When KCr(TeO3)2 (space group R3) is calculated with r2SCAN+U, the calculated E_g (direct) is 3.04 eV and the calculated band gap with SOC is 2.96 eV.

We ran r2SCAN+rVV10 on ordered Mg0.5Zn0.5GeAs2 (space group P222_1) and found that its crystal density is 4.63 g/cm^3, its E_compound − E_competing phases is 343 meV/atom, its cohesive energy of the solid is 2.93 eV atom⁻¹ and its DOS(E_F) is 0.14 per eV per atom.